First-principles data

Li4Mg2PbSn (space group R-3m) by r²SCAN -> volume per atom 19.0 Å3/atom
Zn5S3SeTe (space group R3m), -3.6% biaxial strain in the (0001) plane, other dimensions held by GGA-PBE -> mean NN distance 2.353 Å, minimum first-shell coordination distance d_min of Zn 2.295 Å, longest Zn–neighbour distance in the first coordination sphere 2.610 Å
ordered AlP₀.₅As₀.₅ (space group R3m) by GGA-PBEsol -> volume per atom 21.6 Å3/atom
O8 Si3 Ti1 (space group P3m1), +2.4% [1-100] uniaxial strain by rigid-ion Morse (force field) -> E_strained − E_unstrained 3.910 meV/atom, uniaxial stress (tension positive) 2.872 GPa
Cd3 Mg2 O8 Zn3 (space group P3m1), -2.4% [0001] uniaxial strain by PBE0@PBE -> theoretical band gap 2.39 eV
Mg1 Pb1 S1 Se1 (space group R3m) by r2SCAN+SOC (remark: doubtful: it includes the strain energy of another functional's geometry) -> E_form -1.03 eV/atom
Nb1 Si8 Ta2 Ti1 (space group C222) by GGA-PBEsol -> N(E) within ~0.4 eV of E_F 0.317 states/eV per atom
ordered Bi₂S₁.₅Te₁.₅ (space group R3m), uniaxially strained by +2% along [1-100], zero transverse strain by PBE+D3(BJ) -> directionally averaged hole effective mass (harmonic mean) 0.504 m_0, E_strained − E_unstrained 2.942 meV/atom, uniaxial stress (tension positive) 1.625 GPa